DFT results

[GGA-PBE] CdZn₂S₃ [R3, #146], (0001) biaxial strain, ε = -2%: volume = 21 Å³ per atom
[GGA-PBE] NaHZnP2O7 [P-1], +3% uniaxial strain along [100], other dimensions held (remark: doubtful): hole mass (harmonic mean over directions) = 4.761 m_e